compound & space group & system & method & remark & result \\
\hline
La3Cu2Cd4 & C2/m & - & PBEsol & - & lowest optical phonon at the zone centre (negative if imaginary) 31.85 cm⁻¹ \\
Cs2CaMn2Te4 & C2/m & - & r²SCAN & not the ground state & density 4.526 g/cm³; mean distance to the nearest neighbour 3.031 Å; lattice constant a 17.30 Å; lattice constant b 4.613 Å; lattice constant c 8.985 Å; β of the conventional cell 108.6 ° \\
PdSn4 & Ccce & - & PBEsol & - & calculated band gap 0.00 eV \\
FePtNi$_3$ & Cmcm, No. 63 & - & PET-OMat-S (machine-learned potential) & - & bulk modulus 184 GPa \\
Tm$_4$Fe$_4$Ge$_7$ & Fmm2, No. 42 & - & PBE & - & lattice constant a 5.314 Å; lattice constant b 19.51 Å; lattice constant c 19.48 Å \\
Li$_4$MnVAs$_3$O$_{12}$ & P1, No. 1 & - & r²SCAN & - & energy of formation -1.91 eV per atom \\
HgIrLi$_2$ & I4/mmm, No. 139 & - & r²SCAN & doubtful & mean distance to the nearest neighbour 2.726 Å; lattice constant c 7.544 Å \\
ordered Hf$_{0.5}$Zr$_{0.5}$Mo$_2$O$_8$ & Pm, No. 6 & -0.8% (001) biaxial strain & r²SCAN & - & energy relative to the unstrained cell 1.076 meV/atom; mean in-plane stress, positive in tension -1.014 GPa \\
In2MnSn2S6 & C2/m & - & PBEsol & - & density 4.893 g/cm³; mean distance to the nearest neighbour 2.591 Å; lattice constant a 6.865 Å; lattice constant b 11.42 Å; lattice constant c 6.545 Å; β of the conventional cell 109.1 ° \\
SrLa$_2$NbO$_6$ & R$\bar{3}$, No. 148 & - & SevenNet-l3i5 (machine-learned potential) & - & elastic constant C44 27.40 GPa; Poisson's ratio (Hill average) 0.314; longitudinal speed of sound in a polycrystal 4.605 km/s; transverse speed of sound in a polycrystal 2.396 km/s; elastic Debye temperature 317.0 K \\
Zr$_3$Ta$_3$In$_2$ & I4mm, No. 107 & - & HSE06 & - & density of states within about 0.2 eV of the Fermi level 0.601 states/eV per atom \\
CsK2MnSe4 & I-42m & - & LDA+U & - & net moment 0.25 μB per atom \\
PtPdGeSi & Pm & +2% uniaxial strain along [001] & r²SCAN & - & density of states within about 0.2 eV of the Fermi level 0.261 states/eV per atom; energy relative to the unstrained cell 2.814 meV/atom; uniaxial stress, positive in tension 2.790 GPa \\
C7H4BrNS & P21 & - & r²SCAN+D3(BJ)-ATM & - & static permittivity 3.5 \\
C8H18N2Te4 & C2/m & at 0.5 GPa & TASK & - & mean electron mass 1.59 electron masses \\
BaTiO3 & Amm2 & +1.8% shear strain between [001] and [010] & HSE06 & - & mean distance to the nearest neighbour 2.046 Å; shortest distance from Ti to its first shell of neighbours 1.819 Å; longest distance from Ti to its first shell of neighbours 2.275 Å \\